| compound | space group | system | functional | remark | result |
|---|---|---|---|---|---|
| Ru-Co-Cu compound RuCo5Cu2 | P-6m2 | - | LDA | doubtful: it includes the strain energy of another functional's geometry | formation energy from the elements 0.16 eV/atom |
| Y2GaTe | Cmcm | - | HSE06 | - | calculated band gap Eg 0.00 eV |
| Al3Sc6In2GaN12 | P-1 | - | PBEsol | - | harmonic average of the effective mass of holes over crystal directions 0.695 mₑ; ΔE_mix vs. P2/m AlSc2InN4 and P2/m AlSc2GaN4 6.272 meV atom⁻¹ |
| lanthanum cobalt platinum germanide La2CoPt3Ge4 | C222 | Pd_Pt defect (4-fold site), 1-in-9 replacement | r²SCAN | - | ΔE_sub 0.37 eV |
| Bi3Y6TeSe2(010) slab | C2/m | 19.2-Å-thick slab | r²SCAN | - | nearest-neighbor distance averaged over all atoms 2.976 Å; film thickness t from the outermost nuclear positions 18.01 Å; minimum atomic pair distance r_min 2.857 Å |
| Co-Pd-Al compound CoPd4Al5 | P4/mmm | (110) face, 8.5-Å-thick slab | PBEsol | - | nearest-neighbor distance averaged over all atoms 2.522 Å; film thickness t from the outermost nuclear positions 6.427 Å; minimum atomic pair distance r_min 2.352 Å |
| Li2MnZrSe4 | P2/m | neutral Mn-on-Li antisite (site 1 of 2), 32-atom cell | HSE06 | not the ground state | total spin magnetic moment of the cell 24.03 μB; largest single-site spin moment (m_max) 4.609 μB |
| cobalt aluminum silicide Co2AlSi2 | P-3m1 | Ga_Co defect, 1-in-12 replacement | r²SCAN | - | ΔE_sub 2.30 eV |
| Ga4BAs5 | I-4 | Se substituting for As (next to 4 Ga), 1 in 15 | AM05 | - | calculated largest spacing between adjacent energy levels near the Fermi level 0.972 eV; calculated occupied-unoccupied gap 0.000 eV |
| barium gold aluminum germanide BaAuAl2Ge | I4mm | (100) face, 11.1-Å-thick slab | r²SCAN | - | vacuum work function 3.38 eV |
| tetragonal FeSi2(101) slab | - | 7.1-Å-thick slab | r²SCAN | - | γ_surf 1.75 J/m2 |
| Zn3Hg2MgCaS7 | Cm | - | r²SCAN | - | electron effective mass 0.22 mₑ |
| Ca-Au-Ga-Sn compound Ca2Au4Ga3Sn | C222 | Zn_Au defect (site 3 of 3), 1-in-12 replacement | r²SCAN | - | a-axis length 6.245 Å; b-axis lattice constant 6.307 Å; lattice parameter c 10.74 Å; average bond length at the dopant site (5 nearest neighbors) 2.628 Å; lattice volume change on a per-atom basis -0.413 % |
| Mg-Sc-Ir-Ga compound MgScIr4Ga2 | P4/mmm | Sn_Ga defect (site 2 of 2), dopant: Sn, 12.5% | TM | - | electronic DOS in a window of about ±0.4 eV centered on the Fermi energy 0.174 states/eV per atom |
| TaW3S3Se5 | Pm | neutral W vacancy (next to 1 S and 5 Se), 24-atom cell, from the pure elements | PET-OMat-S (machine-learned potential) | doubtful: it includes the strain energy of another functional's geometry | formation energy 4.73 eV |
| haydeeite (MgH6Cu3O6Cl2) | - | neutral Li_i defect, 36 atoms per supercell, pure elements as reference | MACE-MPA-0 (machine-learned potential) | - | formation energy -1.80 eV |
| ordered Sn0.25Ge0.25Si0.5O2 | P2 | Fe_Sn defect, 1-in-4 replacement | PBEsol | doubtful | calculated largest spacing between adjacent energy levels near the Fermi level 1.367 eV |
| molybdenum phosphide MoP2 | Cmc21 | As_P defect (5-fold site), dopant: As, 6.25% | r²SCAN | - | a-axis length 3.170 Å; b-axis lattice constant 11.23 Å; lattice parameter c 5.022 Å; mean distance between the dopant and the closest atom 2.241 Å; lattice volume change on a per-atom basis 0.981 % |
| theta-Al2Cu | I4/mcm | Cd substituting for Cu, 6.25% Cd | r²SCAN | - | a-axis length 6.060 Å; lattice parameter c 4.800 Å; average bond length at the dopant site (10 nearest neighbors) 2.674 Å; lattice volume change on a per-atom basis 2.041 % |
| hafnium chromium aluminum carbide Hf3CrAl2C2 | P3m1 | neutral O_i defect, 32-atom host supercell | r2SCAN+rVV10 | - | electronic DOS in a window of about ±0.4 eV centered on the Fermi energy 0.336 states/eV per atom; spin polarization near the Fermi level 11.70 %; total spin magnetic moment of the cell 7.599 μB; largest single-site spin moment (m_max) 2.146 μB |
| Sn3TiS6Se2 | R-3m | Te_Se defect, 1-in-4 replacement | HLE17 | - | calculated largest spacing between adjacent energy levels near the Fermi level 0.457 eV; calculated occupied-unoccupied gap 0.457 eV |
| Ag-Sn compound Ag5Sn | R32 | - | HISS+SOC | - | calculated band gap Eg 0.00 eV |
| Sb2H8IBr | P4mm | - | vdW-DF-C09 | - | formation energy from the elements -0.06 eV/atom |
| niobium vanadium carbide Nb2VC2 | C2/m | (001) face, 22.1-Å-thick slab | HSE06 | - | calculated band gap Eg 0.00 eV |